Calculated properties

At the DFT-r2SCAN level, ScMg₆Zr (space group P4/mmm) (remark: metallic, and in good metals electrons carry most of the heat) shows a bulk-to-shear modulus ratio of 1.73, a longitudinal acoustic velocity of 5.84 km/s, a v_t of 3.33 km/s, a mean sound speed of 3.71 km/s, a Debye temperature of 391 K and a κ_ph,min of 0.87 W/(m·K). According to DFT-r2SCAN, MgIr2Ge (space group P4/mmm) (remark: metallic, and in good metals electrons carry most of the heat) has a bulk-to-shear modulus ratio of 2.72, a longitudinal acoustic velocity of 4.71 km/s, a v_t of 2.34 km/s, a mean sound speed of 2.63 km/s, a Debye temperature of 323 K and a κ_ph,min of 0.89 W/(m·K). According to r2SCAN+rVV10, C₁₀H₁₆ClN (space group P2₁) has a bulk-to-shear modulus ratio of 2.67, a longitudinal acoustic velocity of 3.59 km/s, a v_t of 1.80 km/s, a mean sound speed of 2.02 km/s, a Debye temperature of 283 K and a κ_ph,min of 0.89 W/(m·K). At the r2SCAN+rVV10 level, LaSb₃Se₆ (space group P2₁/m) shows a bulk-to-shear modulus ratio of 2.39, a longitudinal acoustic velocity of 2.91 km/s, a v_t of 1.51 km/s, a mean sound speed of 1.69 km/s, a Debye temperature of 164 K and a κ_ph,min of 0.35 W/(m·K). According to DFT-r2SCAN, Sc₄CoPt₂ (space group R-3m) (remark: metallic, and in good metals electrons carry most of the heat) has a bulk-to-shear modulus ratio of 2.29, a longitudinal acoustic velocity of 4.72 km/s, a v_t of 2.48 km/s, a mean sound speed of 2.77 km/s, a Debye temperature of 310 K and a κ_ph,min of 0.76 W/(m·K). According to DFT-r2SCAN, BaMn₃Ge₂ (space group P6₃/mmc) (remark: metallic, and in good metals electrons carry most of the heat) has a bulk-to-shear modulus ratio of 1.80, a longitudinal acoustic velocity of 4.17 km/s, a v_t of 2.36 km/s, a mean sound speed of 2.62 km/s, a Debye temperature of 281 K and a κ_ph,min of 0.64 W/(m·K). According to DFT-r2SCAN, NbWPd (space group P4/nmm) (remark: metallic, and in good metals electrons carry most of the heat) has a bulk-to-shear modulus ratio of 2.74, a longitudinal acoustic velocity of 5.16 km/s, a v_t of 2.56 km/s, a mean sound speed of 2.87 km/s, a Debye temperature of 338 K and a κ_ph,min of 0.89 W/(m·K). According to DFT-r2SCAN, La₂AgInS₅ (space group Cmc2₁) has a bulk-to-shear modulus ratio of 2.45, a longitudinal acoustic velocity of 4.35 km/s, a v_t of 2.24 km/s, a mean sound speed of 2.51 km/s, a Debye temperature of 264 K and a κ_ph,min of 0.61 W/(m·K). At the DFT-r2SCAN level, Sc₃MgAu₄ (space group R-3m) (remark: metallic, and in good metals electrons carry most of the heat) shows a bulk-to-shear modulus ratio of 2.60, a longitudinal acoustic velocity of 3.94 km/s, a v_t of 1.99 km/s, a mean sound speed of 2.23 km/s, a Debye temperature of 249 K and a κ_ph,min of 0.62 W/(m·K). According to DFT-r2SCAN, Sc₃Cu₂Zn (space group P-3m1) (remark: metallic, and in good metals electrons carry most of the heat) has a bulk-to-shear modulus ratio of 1.93, a longitudinal acoustic velocity of 5.45 km/s, a v_t of 3.01 km/s, a mean sound speed of 3.36 km/s, a Debye temperature of 385 K and a κ_ph,min of 0.95 W/(m·K). At the DFT-r2SCAN level, LaFe₄Sn₆ (space group I-42m) (remark: metallic, and in good metals electrons carry most of the heat) shows a bulk-to-shear modulus ratio of 3.07, a longitudinal acoustic velocity of 3.76 km/s, a v_t of 1.79 km/s, a mean sound speed of 2.02 km/s, a Debye temperature of 217 K and a κ_ph,min of 0.53 W/(m·K). According to DFT-r2SCAN, Ba2Cu3F12 (space group P-1) has a bulk-to-shear modulus ratio of 2.18, a longitudinal acoustic velocity of 4.44 km/s, a v_t of 2.37 km/s, a mean sound speed of 2.65 km/s, a Debye temperature of 334 K and a κ_ph,min of 0.92 W/(m·K). At the DFT-r2SCAN level, Ca₆BiO₈ (space group Fm-3m) (remark: metallic, and in good metals electrons carry most of the heat) shows a bulk-to-shear modulus ratio of 1.56, a longitudinal acoustic velocity of 6.57 km/s, a v_t of 3.86 km/s, a mean sound speed of 4.28 km/s, a Debye temperature of 518 K and a κ_ph,min of 1.3 W/(m·K). According to DFT-r2SCAN, CsSb(PO4)2 (space group P-3) has a bulk-to-shear modulus ratio of 1.15, a longitudinal acoustic velocity of 4.27 km/s, a v_t of 2.71 km/s, a mean sound speed of 2.98 km/s, a Debye temperature of 354 K and a κ_ph,min of 0.86 W/(m·K). At the DFT-r2SCAN level, RbNa₂Cu₃As₂ (space group R-3m) shows a bulk-to-shear modulus ratio of 1.53, a longitudinal acoustic velocity of 3.48 km/s, a v_t of 2.06 km/s, a mean sound speed of 2.28 km/s, a Debye temperature of 244 K and a κ_ph,min of 0.54 W/(m·K). At the DFT-r2SCAN level, BaCaAs₂O₇ (space group P-1) shows a bulk-to-shear modulus ratio of 2.93, a longitudinal acoustic velocity of 4.47 km/s, a v_t of 2.16 km/s, a mean sound speed of 2.43 km/s, a Debye temperature of 293 K and a κ_ph,min of 0.80 W/(m·K). At the DFT-r2SCAN level, Co3Ni4Rh (space group C2/m) (remark: metallic, and in good metals electrons carry most of the heat) shows a bulk-to-shear modulus ratio of 2.32, a longitudinal acoustic velocity of 6.06 km/s, a v_t of 3.17 km/s, a mean sound speed of 3.55 km/s, a Debye temperature of 473 K and a κ_ph,min of 1.4 W/(m·K). According to DFT-r2SCAN, GdCuPb (space group P63/mmc) (remark: metallic, and in good metals electrons carry most of the heat) has a bulk-to-shear modulus ratio of 1.66, a longitudinal acoustic velocity of 3.57 km/s, a v_t of 2.06 km/s, a mean sound speed of 2.29 km/s, a Debye temperature of 239 K and a κ_ph,min of 0.53 W/(m·K). According to DFT-r2SCAN, Sr2FeN2 (space group P-1) has a bulk-to-shear modulus ratio of 2.21, a longitudinal acoustic velocity of 5.04 km/s, a v_t of 2.68 km/s, a mean sound speed of 2.99 km/s, a Debye temperature of 337 K and a κ_ph,min of 0.83 W/(m·K). According to DFT-r2SCAN, La3Pd3Al8 (space group C2/m) (remark: metallic, and in good metals electrons carry most of the heat) has a bulk-to-shear modulus ratio of 2.06, a longitudinal acoustic velocity of 5.11 km/s, a v_t of 2.77 km/s, a mean sound speed of 3.09 km/s, a Debye temperature of 340 K and a κ_ph,min of 0.81 W/(m·K). According to DFT-r2SCAN, CaCu₃Ga₄ (space group P4/mmm) (remark: metallic, and in good metals electrons carry most of the heat) has a bulk-to-shear modulus ratio of 2.50, a longitudinal acoustic velocity of 4.50 km/s, a v_t of 2.30 km/s, a mean sound speed of 2.57 km/s, a Debye temperature of 299 K and a κ_ph,min of 0.77 W/(m·K). At the r2SCAN+U level, MgCoF₆ (space group R-3) shows a bulk-to-shear modulus ratio of 1.05, a longitudinal acoustic velocity of 5.03 km/s, a v_t of 3.26 km/s, a mean sound speed of 3.57 km/s, a Debye temperature of 476 K and a κ_ph,min of 1.3 W/(m·K). At the DFT-r2SCAN level, CsGdMo₂O₈ (space group P2/c) shows a bulk-to-shear modulus ratio of 2.54, a longitudinal acoustic velocity of 3.35 km/s, a v_t of 1.70 km/s, a mean sound speed of 1.91 km/s, a Debye temperature of 223 K and a κ_ph,min of 0.58 W/(m·K). At the DFT-r2SCAN level, Zr₅Sn₃Si (space group P6₃/mcm) (remark: metallic, and in good metals electrons carry most of the heat) shows a bulk-to-shear modulus ratio of 1.48, a longitudinal acoustic velocity of 5.53 km/s, a v_t of 3.30 km/s, a mean sound speed of 3.65 km/s, a Debye temperature of 392 K and a κ_ph,min of 0.88 W/(m·K).